First-principles data

We ran r2SCAN+rVV10 shifted to the HSE06 gap on HfTiSe4 (P2/m) and found that its refractive index at 589 nm nearly parallel to a* is 3.02, its n (λ = 589 nm, E at 4° to c) is 4.27 and its refractive index at 589 nm for light polarized along b is 4.49. We ran r2SCAN+U shifted to the HSE06 gap on SrCoOsO6 (P312) and found that its no(589 nm) is 2.93 and its refractive index at 589 nm for light polarized along c is 2.94. We ran r2SCAN+U+rVV10 shifted to the HSE06 gap on Li3Tl3VCl8 (R-3m) and found that its no(589 nm) is 1.98 and its refractive index at 589 nm for light polarized along c is 2.06. When Li2ThS3 (C2/m) is calculated with r2SCAN shifted to the HSE06 gap, the n(589 nm, E ⊥ ab) is 2.38, the refractive index at 589 nm for light polarized along b is 2.47 and the n (E ∥ a, λ = 589 nm) is 2.47. When RbBiCr2O8 (Pnna) is calculated with r2SCAN shifted to the HSE06 gap, the n (E ∥ a, λ = 589 nm) is 2.33, the refractive index at 589 nm for light polarized along b is 2.12 and the refractive index at 589 nm for light polarized along c is 2.31. We ran r2SCAN+U shifted to the HSE06 gap on CaUGe2O7 (C2) and found that its n (λ = 589 nm, E at 7° to c) is 1.80, its refractive index at 589 nm nearly parallel to a* is 1.82 and its refractive index at 589 nm for light polarized along b is 1.83. We ran r2SCAN shifted to the HSE06 gap on Cd2RhF8 (C2/m) and found that its refractive index at 589 nm for light polarized at 18° to b is 1.68, its n(589 nm) at 34° from the a axis is 1.78 and its n (λ = 589 nm, E at 13° to c) is 1.95. When TlLuBeS3 (Cmcm) is calculated with r2SCAN shifted to the HSE06 gap, the n (E ∥ a, λ = 589 nm) is 2.56, the refractive index at 589 nm for light polarized along b is 2.52 and the refractive index at 589 nm for light polarized along c is 2.49. When Tl3Ge2Br7 (I4/mmm) is calculated with r2SCAN+rVV10 shifted to the HSE06 gap, the no(589 nm) is 2.88 and the refractive index at 589 nm for light polarized along c is 2.81. We ran r2SCAN+rVV10 shifted to the HSE06 gap on Ga2TeS2 (Cc) and found that its n(589 nm) at 9° from the a axis is 2.70, its refractive index at 589 nm for light polarized along b is 2.73 and its refractive index at 589 nm nearly normal to the ab plane is 2.79. We ran r2SCAN shifted to the HSE06 gap on GdDyZn2As2O2 (P4mm) and found that its no(589 nm) is 3.54 and its refractive index at 589 nm for light polarized along c is 3.20. We ran r2SCAN shifted to the HSE06 gap on Sr2SmCu2GaO7 (Ima2) and found that its n (E ∥ a, λ = 589 nm) is 1.95, its refractive index at 589 nm for light polarized along b is 2.39 and its refractive index at 589 nm for light polarized along c is 2.37. We ran r2SCAN+rVV10 shifted to the HSE06 gap on CsKWS4 (P21/m) and found that its n (λ = 589 nm, E at 3° to c) is 2.31, its refractive index at 589 nm nearly parallel to a* is 2.38 and its refractive index at 589 nm for light polarized along b is 2.39. When PuI2Cl (Immm) is calculated with r2SCAN+rVV10 shifted to the HSE06 gap, the n (E ∥ a, λ = 589 nm) is 2.12, the refractive index at 589 nm for light polarized along b is 1.89 and the refractive index at 589 nm for light polarized along c is 1.97. We ran r2SCAN+U shifted to the HSE06 gap on NaCeNiF6 (P-31c) and found that its no(589 nm) is 1.50 and its refractive index at 589 nm for light polarized along c is 1.45. When Rb2CrPu3O12 (C2/m) is calculated with r2SCAN shifted to the HSE06 gap, the n (λ = 589 nm, E at 50° to c) is 2.74, the n(589 nm) at 19° from the a axis is 2.88 and the refractive index at 589 nm for light polarized along b is 3.20. When Na3Ag3Sb2 (R-3m) is calculated with r2SCAN+rVV10 shifted to the HSE06 gap, the no(589 nm) is 3.97 and the refractive index at 589 nm for light polarized along c is 5.38. We ran r2SCAN+rVV10 shifted to the HSE06 gap on NaCa2PuBr8 (P2/m) and found that its n (λ = 589 nm, E at 37° to c) is 1.74, its n(589 nm) at 37° from the a axis is 1.74 and its refractive index at 589 nm for light polarized along b is 1.77. When TlIBr4 (C2/c) is calculated with r2SCAN+rVV10 shifted to the HSE06 gap, the refractive index at 589 nm nearly normal to the ab plane is 2.58, the refractive index at 589 nm for light polarized along b is 2.61 and the n(589 nm) at 5° from the a axis is 3.49. When Cs2AuNbS4 (Fddd) is calculated with r2SCAN+rVV10 shifted to the HSE06 gap, the n (E ∥ a, λ = 589 nm) is 2.56, the refractive index at 589 nm for light polarized along b is 2.40 and the refractive index at 589 nm for light polarized along c is 2.35. We ran r2SCAN shifted to the HSE06 gap + spin-orbit coupling on Fr3Pb2F7 (I4/mmm) and found that its no(589 nm) is 1.76 and its refractive index at 589 nm for light polarized along c is 1.75. We ran r2SCAN shifted to the HSE06 gap on Rb2Se2O7 (C2/c) and found that its n (λ = 589 nm, E at 18° to c) is 1.64, its n(589 nm) at 22° from the a axis is 1.65 and its refractive index at 589 nm for light polarized along b is 1.66. When BaAg2S2 (I4/mmm) is calculated with r2SCAN shifted to the HSE06 gap, the no(589 nm) is 2.83 and the refractive index at 589 nm for light polarized along c is 3.26. When Ba2ThCd2Sb4 (C2/m) is calculated with r2SCAN+rVV10 shifted to the HSE06 gap, the n (λ = 589 nm, E at 33° to c) is 3.86, the n(589 nm) at 53° from the a axis is 4.22 and the refractive index at 589 nm for light polarized along b is 4.84. We ran r2SCAN+rVV10 shifted to the HSE06 gap on ZrP2S7 (Fddd) and found that its n (E ∥ a, λ = 589 nm) is 2.46, its refractive index at 589 nm for light polarized along b is 2.58 and its refractive index at 589 nm for light polarized along c is 2.70. We ran r2SCAN shifted to the HSE06 gap on PbZrSiO5 (C2/c) and found that its n(589 nm) at 11° from the a axis is 2.02, its n (λ = 589 nm, E at 14° to c) is 2.06 and its refractive index at 589 nm for light polarized along b is 2.08. When Rb2CeBr2Cl4 (I4/mmm) is calculated with r2SCAN+rVV10 shifted to the HSE06 gap, the no(589 nm) is 1.86 and the refractive index at 589 nm for light polarized along c is 1.94. When LaYZn2As2O2 (P4mm) is calculated with r2SCAN shifted to the HSE06 gap, the no(589 nm) is 3.39 and the refractive index at 589 nm for light polarized along c is 3.09. When Li3Ni2SbO6 (C2/m) is calculated with r2SCAN+U shifted to the HSE06 gap, the n(589 nm, E ⊥ ab) is 1.87, the refractive index at 589 nm for light polarized at 18° to b is 1.95 and the n(589 nm) at 18° from the a axis is 1.95. When Li2TcF7 (C2/c) is calculated with r2SCAN shifted to the HSE06 gap, the n(589 nm) at 3° from the a axis is 1.57, the refractive index at 589 nm for light polarized along b is 1.61 and the refractive index at 589 nm nearly normal to the ab plane is 1.64. We ran r2SCAN shifted to the HSE06 gap on Li3TaO4 (P2/c) and found that its n(589 nm) at 3° from the a axis is 1.92, its refractive index at 589 nm for light polarized along b is 1.93 and its refractive index at 589 nm nearly normal to the ab plane is 1.97. We ran r2SCAN+rVV10 shifted to the HSE06 gap on (H3O)AsF6 (P-1) and found that its n(589 nm) at 41° from the a axis is 1.42, its refractive index at 589 nm for light polarized at 38° to b is 1.45 and its n(589 nm) at 49° from the a axis is 1.45.